- La4InSbN (space group Cmcm): r2SCAN+rVV10 absolute value of eQV_zz/h at the nitrogen nucleus 1.87 MHz, highest NQR transition frequency for N 1.41 MHz
- C12H8Br2O2S (space group C2/c): r2SCAN+rVV10 absolute value of eQV_zz/h at the sulfur nucleus 1.39 MHz, highest NQR transition frequency for S 0.796 MHz, zz component of the Br electric-field-gradient tensor in its principal axis system 73.5 ×10²¹ V/m², bromine electric field gradient (EFG) asymmetry parameter 0.11, absolute value of eQV_zz/h at the bromine nucleus 549 MHz, highest NQR transition frequency for Br 275 MHz
- SrTiF6·2H2O (space group P21/c): r2SCAN meta-GGA absolute value of eQV_zz/h at the titanium nucleus 6.27 MHz, highest NQR transition frequency for Ti 1.32 MHz
- Ca2Ir5B4 (space group Fmmm): r2SCAN meta-GGA absolute value of eQV_zz/h at the boron nucleus 0.929 MHz, highest NQR transition frequency for B 0.506 MHz
- SrCuSi3 (space group I4mm): r2SCAN meta-GGA absolute value of eQV_zz/h at the copper nucleus 6.91 MHz, highest NQR transition frequency for Cu 3.46 MHz
- C6H8KN5O2 (space group C2/c): r2SCAN+rVV10 absolute value of eQV_zz/h at the oxygen nucleus 7.82 MHz, highest NQR transition frequency for O 2.12 MHz
- Ba2Cu2CrF12 (space group P-1): r2SCAN+U absolute value of eQV_zz/h at the copper nucleus 103 MHz, highest NQR transition frequency for Cu 55.9 MHz, zz component of the Cr electric-field-gradient tensor in its principal axis system -7.76 ×10²¹ V/m², chromium electric field gradient (EFG) asymmetry parameter 0.28, absolute value of eQV_zz/h at the chromium nucleus 28.2 MHz, highest NQR transition frequency for Cr 14.3 MHz
- TbCo2B2 (space group I4/mmm): r2SCAN meta-GGA absolute value of eQV_zz/h at the boron nucleus 0.960 MHz, highest NQR transition frequency for B 0.480 MHz
- CaMgPt2 (space group Pmmm): r2SCAN meta-GGA absolute value of eQV_zz/h at the magnesium nucleus 2.30 MHz, highest NQR transition frequency for Mg 0.610 MHz
- NaTl2SbO6 (space group R3): r2SCAN meta-GGA absolute value of eQV_zz/h at the antimony nucleus 9.96 MHz, highest NQR transition frequency for Sb 2.99 MHz
- Rb2KYCl6 (space group P21/c): r2SCAN+rVV10 absolute value of eQV_zz/h at the potassium nucleus 0.764 MHz, highest NQR transition frequency for K 0.396 MHz, zz component of the Y electric-field-gradient tensor in its principal axis system 0.77 ×10²¹ V/m², yttrium electric field gradient (EFG) asymmetry parameter 0.76
- CsKTcF6 (space group P-31c): r2SCAN meta-GGA absolute value of eQV_zz/h at the potassium nucleus 3.30 MHz, highest NQR transition frequency for K 1.65 MHz, zz component of the Tc electric-field-gradient tensor in its principal axis system 0.84 ×10²¹ V/m², technetium electric field gradient (EFG) asymmetry parameter 0.00, absolute value of eQV_zz/h at the technetium nucleus 2.62 MHz, highest NQR transition frequency for Tc 0.436 MHz
- C6H8F5NS (space group P-1): r2SCAN+rVV10 absolute value of eQV_zz/h at the sulfur nucleus 24.7 MHz, highest NQR transition frequency for S 12.4 MHz
- Cs2NaUOF5 (space group I4mm): r2SCAN+U absolute value of eQV_zz/h at the sodium nucleus 0.106 MHz, highest NQR transition frequency for Na 0.056 MHz, zz component of the O electric-field-gradient tensor in its principal axis system -2.02 ×10²¹ V/m², oxygen electric field gradient (EFG) asymmetry parameter 0.05, absolute value of eQV_zz/h at the oxygen nucleus 1.25 MHz, highest NQR transition frequency for O 0.375 MHz
- CsHP2O6 (space group P-1): r2SCAN meta-GGA absolute value of eQV_zz/h at the hydrogen nucleus 0.113 MHz, highest NQR transition frequency for H 0.089 MHz
- barium hydride iodide (BaHI) (space group P4/nmm): r2SCAN+rVV10 absolute value of eQV_zz/h at the hydrogen nucleus 0.0039 MHz, highest NQR transition frequency for H 0.0029 MHz, zz component of the I electric-field-gradient tensor in its principal axis system 0.86 ×10²¹ V/m², iodine electric field gradient (EFG) asymmetry parameter 0.00, absolute value of eQV_zz/h at the iodine nucleus 14.3 MHz, highest NQR transition frequency for I 4.29 MHz